With DFT (PBEsol), we obtain for CaN6 in P21/m a volume of 12.8 Å³/atom.
With HSE12s, we obtain for Pd₈Mn in I4/mmm (AFM stacking of FM (110) layers) (remark: doubtful: it includes the strain energy of another functional's geometry) an energy relative to the ferromagnetic start of 219.5 meV per Mn atom.
Calculations on FeCs₂F₅ in P4/mmm (cell parameters taken from Rb₂FeF₅) with HSE06 hybrid DFT yield a largest spin moment on one atom of 4.308 μB.
With r2SCAN+D3(BJ), we obtain for SbPTe₃ in C2/m a volume of 30.4 Å³/atom.